DFT results

According to vdW-DF-C09, a freestanding sheet of WSSe (uniaxially strained by +2% along a shortest lattice vector) has a hole mass (harmonic mean over directions) of 0.457 m_e, an energy relative to the unstrained cell of 4.673 meV/atom and a uniaxial stress, positive in tension of 2.430 N/m.

At the LDA (VWN) level, tetragonal Co2HfSi2 (I4/mmm, No. 139) shows a calculated band gap of 0.00 eV.